First-principles data

[DFT-LDA] Ba6MoWO12 (R-3), +2% biaxial strain in the (10-10) plane, other dimensions held: calculated minimum direct band gap = 2.558 eV
[HSE03] LiCu3ZrTe4 (P-43m): calculated minimum direct band gap = 2.494 eV, median optical transition energy = 4.865 eV